Computed values

antiparallel bilayer of MgCl2 on H-MoTe2 midway between AbA BaC and AbA CbA stacking, stacking sequence read from the bottom up, capital letters denote anions, lattice-matched by strain | r²SCAN+rVV10 (remark: not checked against measurements) | E − E(AbA BaC) 12.77 meV per unit cell | interlayer spacing d (between the facing atomic planes) 3.577 angstrom | Δφ (electrostatic potential in vacuum, above minus below) 145.1 mV
AbA AcB-stacked antiparallel heterobilayer of SnS2 on H-MoTe2, stacking sequence read from the bottom up, capital letters denote anions, lattice-matched by strain | rev-vdW-DF2 (remark: not checked against measurements; rough, as the gap is nearly or fully closed; sensitive to the choice of valence shells) | E − E(AbA BaC) 93.97 meV per unit cell | interlayer spacing d (between the facing atomic planes) 3.876 angstrom